Calculated properties

According to r²SCAN+rVV10, a-Sb44Te56 (remark: a learned potential made the glass; this method failed its lab check; its conductivities tend to be low) has an Allen–Feldman κ at 600 K of 0.166 W m-1 K-1.
According to r²SCAN+rVV10, amorphous Hf39La26Al24Ta11 oxide (remark: a learned potential made the glass; this method failed its lab check; its conductivities tend to be low) has an Allen–Feldman κ at 100 K of 0.384 W m-1 K-1, an Allen–Feldman κ at 150 K of 0.529 W m-1 K-1, an Allen–Feldman κ at 200 K of 0.637 W m-1 K-1, an Allen–Feldman κ at 250 K of 0.716 W m-1 K-1, an Allen–Feldman κ at 400 K of 0.843 W m-1 K-1 and an Allen–Feldman κ at 500 K of 0.883 W m-1 K-1.
At the r²SCAN+rVV10 level, a-Ga29Ge38Se33 (remark: a learned potential made the glass; this method failed its lab check; its conductivities tend to be low) shows an Allen–Feldman κ at 600 K of 0.307 W m-1 K-1.
At the r²SCAN+rVV10 level, a-(HfO2)0.784(Lu2O3)0.136(ZrO2)0.08 (remark: a learned potential made the glass; this method failed its lab check; its conductivities tend to be low) shows an Allen–Feldman κ at 100 K of 0.396 W m-1 K-1, an Allen–Feldman κ at 150 K of 0.541 W m-1 K-1, an Allen–Feldman κ at 200 K of 0.652 W m-1 K-1, an Allen–Feldman κ at 250 K of 0.733 W m-1 K-1, an Allen–Feldman κ at 400 K of 0.862 W m-1 K-1 and an Allen–Feldman κ at 500 K of 0.902 W m-1 K-1.
At the r²SCAN+rVV10 level, a-Zr0.84Hf0.1La0.06OxNy (N/(N+O) = 0.08) (remark: a learned potential made the glass; this method failed its lab check; its conductivities tend to be low) shows an Allen–Feldman κ at 600 K of 1.10 W m-1 K-1.
At the r²SCAN+rVV10 level, a-(ZrO2)0.691(Sc2O3)0.212(SrO)0.097 (remark: a learned potential made the glass; this method failed its lab check; its conductivities tend to be low) shows an Allen–Feldman κ at 100 K of 0.481 W m-1 K-1, an Allen–Feldman κ at 150 K of 0.694 W m-1 K-1, an Allen–Feldman κ at 200 K of 0.844 W m-1 K-1, an Allen–Feldman κ at 250 K of 0.945 W m-1 K-1, an Allen–Feldman κ at 400 K of 1.10 W m-1 K-1 and an Allen–Feldman κ at 500 K of 1.14 W m-1 K-1.
According to r²SCAN+rVV10, a-Si0.85Al0.15O0.733N0.794 (remark: a learned potential made the glass; this method failed its lab check; its conductivities tend to be low) has an Allen–Feldman κ at 100 K of 0.492 W m-1 K-1, an Allen–Feldman κ at 150 K of 0.771 W m-1 K-1, an Allen–Feldman κ at 200 K of 0.981 W m-1 K-1, an Allen–Feldman κ at 250 K of 1.14 W m-1 K-1, an Allen–Feldman κ at 400 K of 1.41 W m-1 K-1 and an Allen–Feldman κ at 500 K of 1.50 W m-1 K-1.
According to r²SCAN+rVV10, a-Si0.63La0.37O1.275N0.36 (remark: a learned potential made the glass; this method failed its lab check; its conductivities tend to be low) has an Allen–Feldman κ at 100 K of 0.350 W m-1 K-1, an Allen–Feldman κ at 150 K of 0.477 W m-1 K-1, an Allen–Feldman κ at 200 K of 0.567 W m-1 K-1, an Allen–Feldman κ at 250 K of 0.632 W m-1 K-1, an Allen–Feldman κ at 400 K of 0.746 W m-1 K-1 and an Allen–Feldman κ at 500 K of 0.786 W m-1 K-1.
At the r²SCAN+rVV10 level, a-(HfO2)0.75(SrO)0.25 (remark: a learned potential made the glass; this method failed its lab check; its conductivities tend to be low) shows an Allen–Feldman κ at 600 K of 0.863 W m-1 K-1.
According to r²SCAN+rVV10, a-(Al2O3)0.681(SiO2)0.319 (remark: a learned potential made the glass; this method failed its lab check; its conductivities tend to be low) has an Allen–Feldman κ at 600 K of 1.65 W m-1 K-1.
At the r²SCAN+rVV10 level, a-(SnO2)0.603(In2O3)0.282(WO3)0.115 (remark: a learned potential made the glass; this method failed its lab check; its conductivities tend to be low) shows an Allen–Feldman κ at 100 K of 0.415 W m-1 K-1, an Allen–Feldman κ at 150 K of 0.546 W m-1 K-1, an Allen–Feldman κ at 200 K of 0.637 W m-1 K-1, an Allen–Feldman κ at 250 K of 0.701 W m-1 K-1, an Allen–Feldman κ at 400 K of 0.802 W m-1 K-1 and an Allen–Feldman κ at 500 K of 0.832 W m-1 K-1.
At the r²SCAN+rVV10 level, a-(Ta2O5)0.69(Al2O3)0.26(Ga2O3)0.05 (remark: a learned potential made the glass; this method failed its lab check; its conductivities tend to be low) shows an Allen–Feldman κ at 600 K of 0.818 W m-1 K-1.
According to r²SCAN+rVV10, a-(Al2O3)0.423(B2O3)0.203(SiO2)0.374 (remark: a learned potential made the glass; this method failed its lab check; its conductivities tend to be low) has an Allen–Feldman κ at 600 K of 1.14 W m-1 K-1.
At the r²SCAN+rVV10 level, a-(GeO2)0.698(Ta2O5)0.183(ZrO2)0.059(TeO2)0.059 (remark: a learned potential made the glass; this method failed its lab check; its conductivities tend to be low) shows an Allen–Feldman κ at 600 K of 0.702 W m-1 K-1.
At the r²SCAN+rVV10 level, a-Ge8Sb40Se52 (remark: a learned potential made the glass; this method failed its lab check; its conductivities tend to be low) shows an Allen–Feldman κ at 600 K of 0.156 W m-1 K-1.
At the r²SCAN+rVV10 level, a-(In2O3)0.235(SnO2)0.42(WO3)0.222(SiO2)0.123 (remark: a learned potential made the glass; this method failed its lab check; its conductivities tend to be low) shows an Allen–Feldman κ at 600 K of 0.719 W m-1 K-1.